Calculated properties

Task: estimate the DFT (PBEsol) result for the band of the Hf-O stretch of O bonded to Hf and two Ru (one mode per cell) at the reacting site after the step HfCl4 → HfCl3* + Cl* on Ru(0001) surface with a (2×2) overlayer of O in hcp hollows at 0.25 ML coverage (1.0 nm² supercell) (remark: not checked against measurements; the product may have lower forms).
Answer: infrared band strength per cell for out-of-plane polarisation 6.0 km/mol

Task: estimate the PBEsol ΔSCF on r2SCAN+rVV10 geometries result for a surface Cu atom (bonded to 9 Cu, and to Mo of the adsorbate; 0.1 Å below the adsorbate-free surface's top heavy atom; Cu-Cu 2.42 to 2.58 Å, Cu-adsorbate Mo 2.39 Å) beside the adsorbed product of the step MoO2Cl2 → MoOCl2* + O* on bare Cu(111) (coverage 1.14 per nm²) (remark: its lab check passed, but had no case like this; not fully relaxed in its magnetic state; the product may have lower forms).
Answer: BE(Cu 2p3/2) relative to the Fermi edge with single-line experimental calibration 933.00 eV and Cu 2p3/2 relative binding energy (substrate line set to zero) 0.19 eV

Task: estimate the ωB97M-V//r2SCAN+rVV10 result for octafluorocyclobutane adsorbed on fluorinated rutile TiO2(110), with 5.2 terminal F and 5.2 bridging F per nm² (intact molecule, surface coverage 0.87 nm^-2) (remark: not checked against measurements; depends on the slab's thickness; the surface is metastable, as it has a lower form).
Answer: binding energy to the surface (negative if bound) -0.43 eV

Task: estimate the r2SCAN meta-GGA result for substitutional carbon on the oxygen site complexed with substitutional lanthanum on the zirconium site in monoclinic zirconia (charge state -1, at the O site coordinated by 4 Zr at 2.15–2.27 Å) (remark: such values missed their lab check, which had only other elements).
Answer: Zr 3d binding energy shift from the defect-free crystal in the initial-state approximation, for one atom 2.6 Å from the defect centre (lower value of 2 site types at this distance) -1.03 eV, Zr 3d BE(defective) − BE(pristine), initial state only, single atom, higher-valued of 2 kinds of site at 2.6 Å from the defect centre -0.92 eV and Zr 3d binding energy shift relative to defect-free bulk in the initial-state approximation (single atom 2.9 Å from the defect centre) -0.30 eV

Task: estimate the r2SCAN-D4/SMD//B3LYP-D4 result for the aqueous cleavage of the Si-Ge bond of SiH2(GeH3)-GeH3 (a cluster model of SiGe) by water (2 further explicit waters, in pure water, direct path with no adduct) (remark: this method missed its lab check).
Answer: ΔG(separated reactants → reactant complex) at 25 °C 19.4 kJ mol⁻¹, free energy at 25 °C of the bond-cleaved intermediate with a new group on the centre, relative to the isolated reactants 96.9 kJ mol⁻¹ and Gibbs free energy change from the separated reactants to the product complex at 25 °C -27.8 kJ mol⁻¹

Q: What does B2GP-PLYP-D3(BJ)//ωB97X-D3(BJ) give for ion-pair production in the gas phase (e + BCl₂(NiPr₂) → BCl(NiPr₂)⁺ + Cl⁻ + e) (remark: not checked against measurements)?
A: The thermodynamic threshold (T = 0 K) is 7.33 eV.

Q: What does r2SCAN+rVV10 give for a surface O atom (bonded to 3 Al; 3.2 Å below the adsorbate-free surface's top heavy atom) beside reacted EtOH (split into C2H5O (on Al) and H (on O)) on bare amorphous Al2O3 (coverage 0.90 per nm²) (remark: one small patch, and a learned potential made the glass; other products may be lower)?
A: The distance from O to its nearest bonded Al neighbour is 1.80 Å and the longest O–Al bond is 1.96 Å.

Task: estimate the RPBE//rev-vdW-DF2 result for SiH₂I₂ on Me-amd-precovered Co/Si-terminated CoSi(100) (3.2 Me-amd/nm²) (1.56 nm² cell, Me-amd: N,N'-dimethylacetamidinate) (remark: the same calculation in rev-vdW-DF2 missed its lab check on clean surfaces; it may split as it lands; an adsorbate has partly split; an adsorbed state may be short-lived; the layer has a lower arrangement that the search missed; the clean surface's cell may differ in width; it binds differently on the clean surface).
Answer: adsorption energy penalty vs. the clean surface (positive = weaker binding) 1.54 eV

Q: What does r2SCAN meta-GGA give for an In atom (bonded to 5 O; to 4 O without the defect; 3.46 Å from the defect) at interstitial H (charge +1; as a hydroxyl; nearest metals Zn at 2.3 Å, Zn at 2.4 Å, Zn at 2.5 Å, In at 2.6 Å and Zn at 2.7 Å) in amorphous In-Zn oxide (In:Zn = 1:2) (remark: such values missed their lab check, which had only other elements; a learned potential made the glass; includes a lasting rearrangement of the glass)?
A: The C_Q(¹¹⁵In) is -299 MHz and the asymmetry parameter of the nuclear quadrupole interaction is 0.54.

Task: estimate the r2SCAN+rVV10 result for the removal of one surface atom as AlO(g) on initially clean RuAl(110) after adsorption of 4.0 O atoms per nm² (surface unit cell of 1.00 nm²) (remark: not checked against measurements; a rebuilt layer, which a real surface needn't reach; an upper bound; r2SCAN+rVV10's magnetism here may be an artefact).
Answer: ΔE_removal at the most favorable site found, with any ligands drawn from the surface 8.28 eV

Q: What does optB86b-vdW on r2SCAN geometries give for substitutional iron on the carbon site in ditungsten carbide (space group No. 162) (energetically preferred site among the inequivalent ones) (remark: not checked against measurements)?
A: The dissolution energy of Fe with bulk Fe and diamond as reference states is 3.34 eV.

Q: What does RPBE on r2SCAN geometries give for Li impurity in tantalum hemicarbide (space group No. 164) (chemical-potential range limited by precipitation of the pure elements or by vacancies forming spontaneously, without other compounds as competing phases) (remark: the same calculation in r2SCAN missed its lab check)?
A: The activation energy for Ta-vacancy-mediated diffusion at equilibrium under Ta-rich conditions, referenced to the most stable site is 7.68 eV and the Q (V_Ta mechanism, equilibrium, C-rich, from the most stable site) is 6.69 eV.

Task: estimate the transition-state theory on rev-vdW-DF2//r2SCAN+rVV10 result for the etch step (*Si)(*SiH)2Si• + CH3Cl(g) → (*Si)(*SiH)2SiCl + CH3(g) (the dangling bond taking Cl from CH3Cl) on H-covered Si(110) with one adatom bound to each topmost Si (1.25 nm² supercell) (remark: r2SCAN+rVV10 missed its lab check on barriers; semilocal DFT tends to lower or remove radicals' barriers).
Answer: log10 of the rate of passage through the TS in s⁻¹ per free site from the gas-phase reactant at 1 Torr and 25 °C 3.0, log10 of the rate of passage through the TS in s⁻¹ per free site from the gas-phase reactant at 1 Torr and 250 °C 3.1, log10 of the rate of passage through the TS in s⁻¹ per free site from the gas-phase reactant at 1 Torr and 600 °C 3.4, common logarithm of the rate coefficient in s⁻¹ for crossing the barrier from the adsorbed state at 25 °C 9.5 and common logarithm of the rate coefficient in s⁻¹ for crossing the barrier from the adsorbed state at 250 °C 10.7

Q: What does transition-state theory on RPBE with r2SCAN+rVV10's prefactor give for a lone Ir adatom on Ir(111) capped with one pseudomorphic Cu monolayer (remark: not checked against measurements; it's partly embedded in the top layer; the added element's arrangement is assumed)?
A: The Γ_hop per path in the easiest direction at 25 °C is 120000 s⁻¹, the Γ_hop per path in the easiest direction at 100 °C is 4.3e+06 s⁻¹, the Γ_hop per path in the easiest direction at 250 °C is 2.5e+08 s⁻¹ and the Γ_hop per path in the easiest direction at 400 °C is 2.4e+09 s⁻¹.

Task: estimate the r2SCAN+rVV10//rev-vdW-DF2 result for the reaction H2* + Cl* → HCl* + H* on Sc/Si-terminated ScSi(010) (axes c < a < b) (remark: the same calculation in rev-vdW-DF2 missed its lab check; freeing the products takes more than this barrier; probably too high; no saddle, and the path may rise further; a reactant or product has no intact minimum).
Answer: activation energy along the proposed path, from separately adsorbed reactants 2.05 eV

Task: estimate the HSE06 on r2SCAN geometries result for an In atom (bonded to 5 O; 3.99 Å from the defect) at an O vacancy with one H 2.5 Å away (charge -1; as H on metal; the missing O was bonded to 3 In; the metals nearest to the vacant site are In at 1.7 Å, In at 2.0 Å, In at 2.5 Å, In at 3.3 Å and In at 4.0 Å) in a-In₂O₃ (remark: such values missed their lab check, which had only other elements; a learned potential made the glass; it may ionize in a larger cell; metals trap two of the electrons, and in HSE06 such forms are almost never as stable as charge +1).
Answer: C_Q(¹¹⁵In) 121 MHz

Task: estimate the DFT (PBEsol) result for diffusion of the pair of substitutional S and a vacancy on Si sites along the coincidence interface of C54 TiSi2(001) with Si-terminated 3C-SiC(111) (supercell of 3:7 surface unit cells, 10.7° in-plane rotation, 1.6% and 1% strain applied to SiC, indexed with a < b < c) (remark: the same calculation in r2SCAN missed its lab check; an idealized interface).
Answer: diffusion barrier along [110] 2.41 eV, migration energy barrier for the in-plane direction perpendicular to [110] 2.41 eV, lowest activation energy for migration along the boundary minus that in the bulk 1.42 eV and migration barrier in the easiest direction minus the bulk's, plus the segregation energy -0.92 eV

Q: What does HSE06 hybrid DFT give for substitutional silicon on the hafnium site complexed with substitutional titanium on the hafnium site in ferroelectric orthorhombic hafnium oxide (charge -3, spin 3/2, about C1 symmetry, nucleus: O with 1 Si at 1.68 Å and 2 Hf at 2.17 to 2.22 Å, 3.65 Å from the atom with the most spin) (remark: a state with opposed spins is lower; the ground state is unsure; the electron may be partly the host's own)?
A: The ¹⁷O principal hyperfine coupling constant (smallest in magnitude) is -19.4 MHz, the ¹⁷O HFC principal value Aii (second largest in magnitude) is -20.1 MHz, the ¹⁷O A-tensor eigenvalue of largest magnitude is -30.0 MHz and the core spin-polarisation contribution to A_iso(¹⁷O) is 2.41 MHz.

Q: What does r2SCAN+rVV10 give for PtSSe stacked AbC BaC on a ZrS₂ layer, its S side down and Se side up (S-Pt-Se) (stacking written from the bottom layer up, anion sites capitalized, lattice mismatch fully accommodated by strain) (remark: not checked against measurements)?
A: The valence band edge vs. the vacuum level above the top surface (at 0.25 of the way along Γ→K) is -5.719 eV, the wavefunction weight on layer 1 from the bottom at the valence band edge Ev is 17 %, the wavefunction weight on layer 2 from the bottom at the valence band edge Ev is 83 %, the conduction band edge at M with respect to the vacuum level above the slab is -4.781 eV, the CBM weight on layer 1 from the bottom is 99 % and the CBM weight on layer 2 from the bottom is 1 %.

Task: estimate the r2SCAN on r2SCAN+rVV10 geometries result for a Pbcn Hf₀.₅Zr₀.₅O₂ (010) slab in vacuum (6 cation layers) (indexed using lattice parameters 4.9, 5.7 and 5.2 Å, alternating planes of hafnium and zirconium, uptake of 1 H₂O per 26 Å² cell on each face) (remark: the same calculation in r2SCAN+rVV10 missed its lab check; the bare film is only metastable; it may have no barrier to the lower form; only metastable).
Answer: mean H₂O uptake energy per molecule, relative to the adsorbate-free film (negative if downhill) -1.331 eV

Q: What does harmonic transition-state theory on rev-vdW-DF2 give for the RuCl₄* → RuCl₃* + Cl* step on CsCl-type RuSi(110) with Ru/Si termination and a CH₃ precoverage of 7.2 nm⁻² (0.97 nm² surface supercell) (remark: this method missed its lab check on clean surfaces' barriers; the saddle has no imaginary mode on a rigid slab; the surface itself rearranges; the layer rearranges into a higher form than its reference, and a lower one may exist; may be too fast, as any rise to the separated fragments isn't counted)?
A: The log₁₀ of the reaction probability per gas-surface collision at 300 °C, without blocking by the layer is 0.0.

Task: estimate the optB88-vdW//rev-vdW-DF2 result for the cyclo[CH(SiI₃)CHCHCHCH](ad) → C5H5(ad) + SiI₃(ad) step on the Si termination of C49-TiSi₂(021) (unit cell with a < c < b) (remark: not checked against measurements; the surface itself rearranges; an adsorbate has partly split).
Answer: ΔEr (each adsorbed species calculated separately) -0.58 eV

Task: estimate the binary-encounter-Bethe (BEB) theory on G0W0 levels//ωB97X-D3(BJ) result for gaseous Mo(iPr)F5 (name: pentafluoro(isopropyl)molybdenum) (remark: not checked against measurements).
Answer: σ_ion (total, electron impact, 100 eV) 18.3 Å², σ_ion (total, electron impact, 200 eV) 15.9 Å², σ_ion (total, electron impact, 500 eV) 10.1 Å² and σ_ion (total, electron impact, 1000 eV) 6.35 Å²

Task: estimate the rev-vdW-DF2 result for O₃ adsorbed on Rh(211) precovered with hexafluoroacetylacetonate at 1.7 per nm² (1.78 nm² cell, hfac: hexafluoroacetylacetonate) (remark: this method missed its lab check on clean surfaces; it may split as it lands; an adsorbed state may be short-lived; the layer has a lower arrangement that the search missed; the search may have missed a lower arrangement of the layer; the clean surface's cell may differ in width).
Answer: adsorption energy penalty vs. the clean surface (positive = weaker binding) 0.03 eV

Q: What does r2SCAN meta-GGA give for Ni₂Al₃ (space group No. 164) (D5₁₃ structure, (101̄1)[1̄21̄0] shear, all other stress components relaxed) (remark: the indices depend on the axes' setting, which may be turned 180° about c from the usual one)?
A: The minimum eigenvalue of the acoustic tensor at 24.5% shear strain is 5.4 GPa.

Task: estimate the rev-vdW-DF2//r2SCAN+rVV10 result for SiHMe3 adsorbed on Si0.5Ge0.5(100), with OH on each dimer's Si and H on its Ge, on alternate sides of the row (coverage 0.82 per nm², reacted: split into SiC3H10O (with OH from the surface, unbound) and H (on Si), 1 Si-H bond opened) (remark: not checked against measurements; one random arrangement of the alloy; other products may be lower).
Answer: reactive adsorption energy from the gas (negative if exothermic) -0.72 eV

Task: estimate the HSE06 hybrid DFT result for polar orthorhombic (Pca21) Hf0.25Zr0.75O2 with Gd on 6.25% of the cation sites and compensating vacancies on 1.56% of the O sites (stress-free, one quasi-random Zr23Hf7Gd2O63 cell) (remark: not checked against measurements).
Answer: average ion-clamped dielectric constant ε∞ 4.56

Q: What does HSE06 hybrid DFT give for interstitial H near the interface of SiO2 on relaxed Si0.25Ge0.75(001) (8.7 Å into the Si0.25Ge0.75 from interface 1, bonded to 1 Ge + 1 Si at charge +1, bonded to 1 Si at charge -1, Fermi level at the VBM of Si0.25Ge0.75, against H2 molecules) (remark: one site in one model; its depth differs with its charge; not checked against measurements)?
A: The defect formation energy in charge state +1 is 1.14 eV and the defect formation energy in charge state -1 is 1.98 eV.

Task: estimate the transition-state theory on RPBE with r2SCAN+rVV10's prefactor result for an isolated Co adatom at a close-packed step edge of Pt(100) (remark: the same calculation in r2SCAN+rVV10 missed its lab check on barriers; the prefactor is assumed, and may be tenfold off).
Answer: single-path rate of adatom descent at the step via atomic exchange at 25 °C 88 s⁻¹, single-path rate of adatom descent at the step via atomic exchange at 100 °C 13000 s⁻¹, single-path rate of adatom descent at the step via atomic exchange at 250 °C 3.6e+06 s⁻¹ and single-path rate of adatom descent at the step via atomic exchange at 400 °C 8.4e+07 s⁻¹

Task: estimate the r2SCAN on HSE06 geometries result for a substitutional gold atom in germanium (at the measured lattice, charge -2, spin 1/2, about Cs symmetry, nucleus: Ge with 4 Ge at 2.45 to 2.46 Å, 7.94 Å from the atom with the most spin, mean of 2 alike) (remark: sensitive to the k-mesh; the isotropic part lacks core polarization).
Answer: isotropic hyperfine coupling A_iso of the ⁷³Ge nucleus -9.70 MHz and b(⁷³Ge) (hyperfine tensor with A∥ = a + 2b) -1.41 MHz

Q: What does r2SCAN+rVV10 give for an isolated Mn adatom at the A-type step (square microfacet) of Ag(111) (remark: this method missed its lab check on barriers; the adatom is metastable, as it's lower once it enters or rearranges the surface)?
A: The upper-terrace surface diffusion activation energy, hop mechanism is 0.051 eV, the diffusion barrier for hopping along the lower step edge is 0.300 eV, the step-down diffusion barrier via the hopping mechanism, relative to the upper-edge site is 0.410 eV, the ΔEES for the hopping mechanism, ETS(descent) − ETS(terrace) is 0.395 eV, the downhill exchange barrier at the step, from the upper edge is 0.220 eV and the Ehrlich–Schwoebel barrier for exchange (step-descent saddle energy minus terrace saddle energy) is 0.205 eV.

Q: What does PBE0-D3(BJ)/SMD//B3LYP-D4 give for the aqueous cleavage of the Ge-O bond of Ge(SiH3)3-OH (a cluster model of SiGe) by HF with H3O⁺ (3 further explicit waters, etchant at 1 mol/L, its parts already together, associative path) (remark: this method missed its lab check; no saddle was found, so a constrained structure stands in for it)?
A: The free energy of TS1 (Ge–F formation with H transfer) relative to the isolated reactants at 25 °C is 36.9 kJ mol⁻¹.